Compound & Space group & System & experiment & Functional & Remark & Effective mass of electrons [m_e] \\
\hline
GeSi4C5 & I-4 & on the lattice of SnSi4C5 & - & DFT (PBE) & doubtful & 0.30 \\
Bi2OSBr2 & P-4m2 & - & - & DFT-LDA & - & 0.22 \\
ScInO3 & P6_3/mmc & on the lattice of ScGaO3 & - & DFT (PBEsol) & - & 0.39 \\
Pb4Sb2S5Te2 & R-3m & -2.4% uniaxial strain along [1-100], other dimensions held & - & DFT (r2SCAN) & doubtful & 0.13 \\
GaAlP2 & R3m & - & - & DFT (PBEsol) & doubtful: the k-points may have missed a band edge, or a crossing of bands & 0.32 \\
CaH12O6Br2 & P321 & +0.5% uniaxial strain along [0001] & - & LAK & - & 0.41 \\
titanium dioxide(B) & C2/m & +3.6% uniaxial strain along [010] & unstrained TiO2 (anatase, I41/amd): electron mass 1 m_e (approximate) & DFT (PBE) & - & 2.64 \\
TaVMoO8 & Cm & -1% uniaxial strain along [001] & - & r²SCAN+rVV10 & - & 1.21 \\
LaHO2 & P21/m & -4.5% biaxial strain in the (001) plane, other dimensions held & - & DFT (PBEsol) & - & 0.70 \\
ScYO3 & R32 & - & - & DFT (r2SCAN) & - & 2.42 \\
Sr2PbTi3O9 & P4/mmm & -1% biaxial strain in the (001) plane & - & DFT (r2SCAN) & doubtful: the result may have an error that comes from the set-up or the analysis & 0.64 \\
Zn2SSe & P3m1 & +0.5% uniaxial strain along [0001] & - & DFT (PBEsol) & - & 0.13 \\
Sc2AsPO8 & I-4m2 & +1.5% biaxial strain in the (001) plane, other dimensions held & - & DFT (r2SCAN) & - & 0.90 \\
AlInN2 & Cm & +1.5% biaxial strain in the (001) plane, other dimensions held & - & DFT (PBEsol) & - & 0.15 \\
NaLiNb2O6 & R3 & - & - & mBJ & doubtful: the k-points may have missed a band edge, or a crossing of bands & 1.54 \\
CuAu-ordered Ga2PAs & P-4m2 & - & - & PBEsol+D3(BJ)+SOC & - & 0.30 \\
Pb3ZrHf2O9 & Pm & - & - & DFT-LDA & - & 0.31 \\
Al3PAsSb & P3m1 & at 6 GPa & - & PBE+D2 & - & 0.33 \\
GeSi5C6 & P3m1 & - & - & GFN1-xTB (tight binding) & - & 0.64 \\
PbCdS2 & P3m1 & - & - & rSCAN & - & 0.42 \\
Sr2GaNbO6 & Fm-3m & - & - & RPBE & doubtful & 1.24 \\
rock-salt BaSe & Fm-3m & at 1 GPa & - & DFT (PBEsol) & - & 0.39 \\
YScIn2N4 & Imma & Imma order with 62% unlike pairs & - & DFT (PBEsol) & doubtful: the gap is so narrow that the bands may be inverted & 0.10 \\
HAlO2 & - & nanosheet, -1.2% uniaxial strain in its plane, at right angles to a shortest lattice vector & - & DFT (PBE) & doubtful: the differences between the cells may be largely numerical noise or rounding & 0.68 \\